Cs₂CaICl₃ in #71
functional: LAK
remark: doubtful: it includes the strain energy of another functional's geometry
E_form: -2.35 eV atom⁻¹

CoRuP₂ in #11
functional: r2SCAN+rVV10
E_form: -0.58 eV atom⁻¹